compound  case  functional  remark  result
reaction Rh(acac)(CO)2* → Rh(acac)(CO)* + CO* on Rh(111)  acac: acetylacetonate  harmonic transition-state theory on r²SCAN+rVV10//rev-vdW-DF2  the same calculation in rev-vdW-DF2 missed its lab check on barriers; the slab's lower magnetic state isn't used  log10(k_f/s⁻¹) at 200 °C 10.6; log10(k_f/s⁻¹) at 300 °C 11.1; log10(k_f/s⁻¹) at 400 °C 11.4; lg(k_rev/s⁻¹) at 300 °C, site-normalised, unit coverages 9.9; base-10 logarithm of the reactive sticking coefficient at 300 °C 0.0
AlH2I* dissociation to AlHI* + H* on the Al3Sc(111) surface exposing both Al and Sc  -  harmonic transition-state theory on RPBE//rev-vdW-DF2  -  log10(k_f/s⁻¹) at 200 °C 13.0; log10(k_f/s⁻¹) at 300 °C 13.1; log10(k_f/s⁻¹) at 400 °C 13.0; lg(k_rev/s⁻¹) at 300 °C, site-normalised, unit coverages 8.9; base-10 logarithm of the reactive sticking coefficient at 300 °C 0.0
AlH3Cl* dissociation to AlH3* + Cl* on the IrAl(110) surface exposing both Al and Ir  -  harmonic transition-state theory on RPBE//rev-vdW-DF2  a bond is so stretched that an adsorbate may be little more than its pieces  log10(k_f/s⁻¹) at 200 °C 5.1; log10(k_f/s⁻¹) at 300 °C 6.4; log10(k_f/s⁻¹) at 400 °C 7.4; lg(k_rev/s⁻¹) at 300 °C, site-normalised, unit coverages 10.4
surface reaction CH2N_ads → HCN_ads + H_ads on single-crystal Co(0001)  -  harmonic transition-state theory on optB88-vdW//rev-vdW-DF2  the same calculation in rev-vdW-DF2 missed its lab check on barriers  log10(k_f/s⁻¹) at 200 °C 5.1; log10(k_f/s⁻¹) at 300 °C 6.5; log10(k_f/s⁻¹) at 400 °C 7.5; lg(k_rev/s⁻¹) at 300 °C, site-normalised, unit coverages 4.4
reaction MoH(Cp)* → MoH* + (Cp)* on Si-terminated Mo3Si(110)  -  harmonic transition-state theory on rev-vdW-DF2  this method missed its lab check on barriers  log10(k_f/s⁻¹) at 200 °C -11.2; log10(k_f/s⁻¹) at 300 °C -6.9; log10(k_f/s⁻¹) at 400 °C -3.9; lg(k_rev/s⁻¹) at 300 °C, site-normalised, unit coverages 9.7
cyclo[C(CHCH)CCHCHCHCH]* + O* → cyclo[C(CHCH)CCCHCHCH]* + OH* on Mo(321)  -  harmonic transition-state theory on rev-vdW-DF2  this method missed its lab check on barriers  lg(k_f/s⁻¹) at 200 °C, site-normalised, unit coverages 2.7; lg(k_f/s⁻¹) at 300 °C, site-normalised, unit coverages 4.5; lg(k_f/s⁻¹) at 400 °C, site-normalised, unit coverages 5.8; lg(k_rev/s⁻¹) at 300 °C, site-normalised, unit coverages 2.7
surface reaction CH3C(C)CH2_ads → CH3C(C)CH_ads + H_ads on single-crystal Ru(10-11)  -  harmonic transition-state theory on optB88-vdW//rev-vdW-DF2  the same calculation in rev-vdW-DF2 missed its lab check on barriers  log10(k_f/s⁻¹) at 200 °C 10.8; log10(k_f/s⁻¹) at 300 °C 11.2; log10(k_f/s⁻¹) at 400 °C 11.6; lg(k_rev/s⁻¹) at 300 °C, site-normalised, unit coverages 6.5
H loss from CH2C* to give CHC* and H* on the Si-terminated (10-11) facet of hexagonal-phase MoSi2  -  harmonic transition-state theory on rev-vdW-DF2  this method missed its lab check on barriers  log10(k_f/s⁻¹) at 200 °C -0.5; log10(k_f/s⁻¹) at 300 °C 1.9; log10(k_f/s⁻¹) at 400 °C 3.5; lg(k_rev/s⁻¹) at 300 °C, site-normalised, unit coverages 0.7
SiH3N(CH3)2* ⟶ SiH2N(CH3)2* + H* dissociation on the mixed Ru/Si-terminated (110) facet of RuSi (CsCl type)  -  harmonic transition-state theory on optB88-vdW//rev-vdW-DF2  the same calculation in rev-vdW-DF2 missed its lab check on barriers; the saddle has no imaginary mode on a rigid slab; it probably has a faster way to split  log10(k_f/s⁻¹) at 200 °C 12.3; log10(k_f/s⁻¹) at 300 °C 12.4; log10(k_f/s⁻¹) at 400 °C 12.5; lg(k_rev/s⁻¹) at 300 °C, site-normalised, unit coverages 11.0; base-10 logarithm of the reactive sticking coefficient at 300 °C 0.0
elementary step CH2NH* → CH2* + NH* over the Si termination of C49-TiSi2(021) indexed with a < c < b  -  harmonic transition-state theory on optB88-vdW//rev-vdW-DF2  the same calculation in rev-vdW-DF2 missed its lab check on barriers; the surface itself rearranges  log10(k_f/s⁻¹) at 200 °C 5.6; log10(k_f/s⁻¹) at 300 °C 7.0; log10(k_f/s⁻¹) at 400 °C 8.0
the reaction CH2CHCH* → CHCHCH* + H* on Si-terminated TaSi2(10-12)  -  harmonic transition-state theory on rev-vdW-DF2  this method missed its lab check on barriers  log10(k_f/s⁻¹) at 200 °C 6.9; log10(k_f/s⁻¹) at 300 °C 7.9; log10(k_f/s⁻¹) at 400 °C 8.7; lg(k_rev/s⁻¹) at 300 °C, site-normalised, unit coverages 3.8
the reaction CH2C(CH2)NH2* → CH2C(CH2)NH* + H* on Si-terminated NiSi2(111)  -  harmonic transition-state theory on RPBE//rev-vdW-DF2  -  log10(k_f/s⁻¹) at 200 °C 6.3; log10(k_f/s⁻¹) at 300 °C 7.4; log10(k_f/s⁻¹) at 400 °C 8.2; lg(k_rev/s⁻¹) at 300 °C, site-normalised, unit coverages 4.9
the reaction Ir(C2H5)F5* + H* → IrF5* + C2H6* on Ir(111)  -  harmonic transition-state theory on RPBE//rev-vdW-DF2  the saddle is only one stage's, and another may be higher; DFT didn't follow the whole path; further bonds break past the saddle  lg(k_f/s⁻¹) at 200 °C, site-normalised, unit coverages -1.8; lg(k_f/s⁻¹) at 300 °C, site-normalised, unit coverages 0.8; lg(k_f/s⁻¹) at 400 °C, site-normalised, unit coverages 2.5; lg(k_rev/s⁻¹) at 300 °C, site-normalised, unit coverages 0.2
CH3N(C)CH* fragmentation step giving CH3NC* + CH* on an W(110) slab  -  harmonic transition-state theory on rev-vdW-DF2  this method missed its lab check on barriers  log10(k_f/s⁻¹) at 200 °C 8.7; log10(k_f/s⁻¹) at 300 °C 9.5; log10(k_f/s⁻¹) at 400 °C 10.1; lg(k_rev/s⁻¹) at 300 °C, site-normalised, unit coverages -4.5
reaction Ti(N(CH3)2)Cp(NH)* → Ti(HN(CH3)2)CpN* on N/Ti-terminated TiN(100)  -  harmonic transition-state theory on optB88-vdW//rev-vdW-DF2  the same calculation in rev-vdW-DF2 missed its lab check on barriers; further bonds break past the saddle  log10(k_f/s⁻¹) at 200 °C -11.3; log10(k_f/s⁻¹) at 300 °C -7.0; log10(k_f/s⁻¹) at 400 °C -4.0; log10 k_b(300 °C) in s⁻¹, backward reaction 6.6
decomposition of surface-bound N2 to 2 surface-bound nitrogen atoms on the Cu(111) facet  -  harmonic transition-state theory on optB88-vdW//rev-vdW-DF2  the same calculation in rev-vdW-DF2 missed its lab check on barriers  log10(k_f/s⁻¹) at 200 °C -31.7; log10(k_f/s⁻¹) at 300 °C -24.6; log10(k_f/s⁻¹) at 400 °C -19.6; lg(k_rev/s⁻¹) at 300 °C, site-normalised, unit coverages 3.3; base-10 logarithm of the reactive sticking coefficient at 300 °C -36.7
reaction Mo((CH3)3CNH)((CH3)3CN)(NH)* → Mo((CH3)3CN)(NH)* + (CH3)3CNH* on Mo/N-terminated β-Mo2N(001)  -  harmonic transition-state theory on rev-vdW-DF2  this method missed its lab check on barriers; the program warned about an electronic state  log10(k_f/s⁻¹) at 200 °C 7.0; log10(k_f/s⁻¹) at 300 °C 8.0; log10(k_f/s⁻¹) at 400 °C 8.7; lg(k_rev/s⁻¹) at 300 °C, site-normalised, unit coverages 7.8
surface reaction cyclo[C(CH2CH3)CH2CH2CH2CH2](ads) → cyclo[C(CH2CH3)CH2CH2CH2CH](ads) + H(ads) on CoAl(110) with mixed Al/Co termination  -  harmonic transition-state theory on r²SCAN+rVV10//rev-vdW-DF2  the same calculation in rev-vdW-DF2 missed its lab check on barriers; no saddle, as the path falls straight to the products; the slab's lower magnetic state isn't used  log10(k_f/s⁻¹) at 200 °C 13.0; log10(k_f/s⁻¹) at 300 °C 13.1; log10(k_f/s⁻¹) at 400 °C 13.1; lg(k_rev/s⁻¹) at 300 °C, site-normalised, unit coverages 2.3
AlH(CH3)I* ⟶ AlH(CH3)* + I* at the Al-terminated (110) facet of γ-phase TiAl  -  harmonic transition-state theory on RPBE//rev-vdW-DF2  -  log10(k_f/s⁻¹) at 200 °C 11.7; log10(k_f/s⁻¹) at 300 °C 11.8; log10(k_f/s⁻¹) at 400 °C 11.9; lg(k_rev/s⁻¹) at 300 °C, site-normalised, unit coverages 11.5; base-10 logarithm of the reactive sticking coefficient at 300 °C 0.0
reaction cyclo[CH2CH2CH2CHCH2CH2CHCH]* → cod* + H* on Si-terminated IrSi(011) (axes b < a < c)  cod: 1,5-cyclooctadiene  harmonic transition-state theory on rev-vdW-DF2  this method missed its lab check on barriers  log10(k_f/s⁻¹) at 200 °C 2.8; log10(k_f/s⁻¹) at 300 °C 4.6; log10(k_f/s⁻¹) at 400 °C 5.8; lg(k_rev/s⁻¹) at 300 °C, site-normalised, unit coverages 7.7
reaction cyclo[CCHCHCHCH]* → CHCHCHCHC* on Ni/Si-terminated NiSi(010) (axes b < a < c)  -  harmonic transition-state theory on r²SCAN+rVV10//rev-vdW-DF2  the same calculation in rev-vdW-DF2 missed its lab check on barriers  log10(k_f/s⁻¹) at 200 °C -2.6; log10(k_f/s⁻¹) at 300 °C 0.0; log10(k_f/s⁻¹) at 400 °C 1.8
surface reaction cyclo[CH2CH2CH2CH2CH2CH]* → cyclo[CH2CH2CH2CH2CHCH]* + H* over the Al-terminated (110) plane of Al3Ti  -  harmonic transition-state theory on r²SCAN+rVV10//rev-vdW-DF2  the same calculation in rev-vdW-DF2 missed its lab check on barriers  log10(k_f/s⁻¹) at 200 °C 1.4; log10(k_f/s⁻¹) at 300 °C 3.5; log10(k_f/s⁻¹) at 400 °C 5.0; lg(k_rev/s⁻¹) at 300 °C, site-normalised, unit coverages 4.9
decomposition of adsorbed Ta(NH2)Br2 to adsorbed Ta(NH2)Br and adsorbed Br on the nitrogen-terminated (10-11) face of ε-TaN  -  harmonic transition-state theory on r²SCAN+rVV10//rev-vdW-DF2  the same calculation in rev-vdW-DF2 missed its lab check on barriers  log10(k_f/s⁻¹) at 200 °C 11.5; log10(k_f/s⁻¹) at 300 °C 11.6; log10(k_f/s⁻¹) at 400 °C 11.7; lg(k_rev/s⁻¹) at 300 °C, site-normalised, unit coverages 6.2
the reaction AlH(CH3)2* → AlH(CH3)* + CH3* on Al-terminated RuAl(100) precovered with 22.3 Ru per nm²  1.07 nm² cell  harmonic transition-state theory on rev-vdW-DF2  this method missed its lab check on clean surfaces' barriers; a bond is so stretched that an adsorbate may be little more than its pieces; the program warned about an electronic state; an adsorbed state may be short-lived; it may split as it lands; the barrier may be far too high, as the path may not begin at the reactant's lowest pose; the layer is metastable; may be too fast, as any rise to the separated fragments isn't counted; further bonds break past the saddle  log10(k_f/s⁻¹) at 200 °C 9.9; log10(k_f/s⁻¹) at 300 °C 10.5; log10(k_f/s⁻¹) at 400 °C 10.8